Y₂ScN₃ in C2/m by DFT-r2SCAN => calculated Eg 0.65 eV
Ca₂Si₃S in R-3m by DFT-r2SCAN => heat of formation -1.00 eV per atom